Simulation summary

PET-OMat-S (machine-learned potential) run on NbMo2In9 (Fmmm) finished: G_Hill = 34.38 GPa, Young's modulus E in the Hill approximation = 90.83 GPa, highest zone-center phonon frequency of the computed cell = 178.2 cm-1, formation energy referenced to the I4/mmm phases of MoIn3 and NbIn3 = 0.985 meV atom⁻¹, ν_H = 0.321, v_L (polycrystal) = 3.866 km/s
PET-OMAD-S (machine-learned potential) run on B2Bi5Ga3 (#119) finished: G_Hill = 22.23 GPa, Young's modulus E in the Hill approximation = 58.32 GPa, elastic stiffness c11 = 84.57 GPa, elastic stiffness c12 = 27.47 GPa, elastic stiffness c13 = 41.75 GPa, elastic stiffness c33 = 73.28 GPa
MACE-MPA-0 (machine-learned potential) run on Mg3Zr4Al (P4/mmm) finished: G_Hill = 24.56 GPa, Young's modulus E in the Hill approximation = 67.21 GPa, elastic stiffness c11 = 86.62 GPa, elastic stiffness c12 = 84.77 GPa, elastic stiffness c13 = 80.28 GPa, elastic stiffness c33 = 106.9 GPa
PET-OMat-S (machine-learned potential) run on B2LuRhRu2 (#65) finished: G_Hill = 107.5 GPa, Young's modulus E in the Hill approximation = 276.7 GPa, ν_H = 0.287, v_L (polycrystal) = 5.809 km/s, aggregate shear-wave velocity V_S = 3.174 km/s, Debye characteristic temperature from elastic data = 448.0 K
PET-OMat-S (machine-learned potential) run on AlCu2Sr (#194) finished: G_Hill = 23.64 GPa, Young's modulus E in the Hill approximation = 61.67 GPa, elastic stiffness c11 = 122.9 GPa, elastic stiffness c12 = 45.37 GPa, elastic stiffness c13 = 18.20 GPa, elastic stiffness c33 = 81.38 GPa
PET-OMAD-S (machine-learned potential) run on AuInTi (#216) finished: G_Hill = 52.08 GPa, Young's modulus E in the Hill approximation = 136.6 GPa, elastic stiffness c11 = 170.9 GPa, elastic stiffness c12 = 95.38 GPa, elastic stiffness c44 = 64.60 GPa, ν_H = 0.311
Stillinger-Weber (force field) run on S4SeTeZn6 (#8) finished: G_Hill = 34.06 GPa, Young's modulus E in the Hill approximation = 89.78 GPa, ν_H = 0.318, v_L (polycrystal) = 5.268 km/s, aggregate shear-wave velocity V_S = 2.721 km/s, Debye characteristic temperature from elastic data = 324.3 K
Stillinger-Weber (force field) run on Zn3S2Te (P63mc) finished: G_Hill = 36.90 GPa, Young's modulus E in the Hill approximation = 99.14 GPa, elastic stiffness c11 = 188.3 GPa, elastic stiffness c12 = 96.76 GPa, elastic stiffness c13 = 68.97 GPa, elastic stiffness c33 = 131.1 GPa
PET-MAD-S 1.6 (machine-learned potential) run on AsBi2Ca4Cd2Sb (#8) finished: G_Hill = 25.50 GPa, Young's modulus E in the Hill approximation = 62.49 GPa, ν_H = 0.226, v_L (polycrystal) = 3.558 km/s, aggregate shear-wave velocity V_S = 2.118 km/s, Debye characteristic temperature from elastic data = 226.7 K
PET-OMat-S (machine-learned potential) run on SrCa3Zn2 (P4mm) finished: G_Hill = 14.29 GPa, Young's modulus E in the Hill approximation = 35.18 GPa, elastic stiffness c11 = 43.45 GPa, elastic stiffness c12 = 10.13 GPa, elastic stiffness c13 = 14.17 GPa, elastic stiffness c33 = 32.75 GPa
PBEsol run on AsBa2NSr (#123) finished: G_Hill = 30.07 GPa, Young's modulus E in the Hill approximation = 73.69 GPa, elastic stiffness c11 = 88.06 GPa, elastic stiffness c12 = 23.16 GPa, elastic stiffness c13 = 19.25 GPa, elastic stiffness c33 = 103.6 GPa
PET-OMAD-S (machine-learned potential) run on AsIn4P2Sb (#82) finished: G_Hill = 26.04 GPa, Young's modulus E in the Hill approximation = 67.21 GPa, elastic stiffness c11 = 75.84 GPa, elastic stiffness c12 = 42.15 GPa, elastic stiffness c13 = 42.41 GPa, elastic stiffness c33 = 75.21 GPa
PBEsol run on BaIn2O4 (#227) finished: G_Hill = 24.16 GPa, Young's modulus E in the Hill approximation = 67.82 GPa, elastic stiffness c11 = 131.5 GPa, elastic stiffness c12 = 110.4 GPa, elastic stiffness c44 = 41.68 GPa
SevenNet-l3i5 (machine-learned potential) run on In4AlN4As (Imm2) finished: G_Hill = 38.19 GPa, Young's modulus E in the Hill approximation = 102.3 GPa, ν_H = 0.340, empirically estimated Vickers hardness = 5.767 GPa, v_L (polycrystal) = 5.112 km/s, aggregate shear-wave velocity V_S = 2.519 km/s
MACE-MPA-0 (machine-learned potential) run on CoSnZn2 (#194) finished: G_Hill = 34.88 GPa, Young's modulus E in the Hill approximation = 94.49 GPa, elastic stiffness c11 = 179.5 GPa, elastic stiffness c12 = 122.8 GPa, elastic stiffness c13 = 58.30 GPa, elastic stiffness c33 = 156.5 GPa
SevenNet-l3i5 (machine-learned potential) run on PdAgCu (P3m1) finished: G_Hill = 38.09 GPa, Young's modulus E in the Hill approximation = 104.3 GPa, elastic stiffness c11 = 204.7 GPa, elastic stiffness c12 = 112.0 GPa, elastic stiffness c13 = 88.82 GPa, elastic stiffness c33 = 214.6 GPa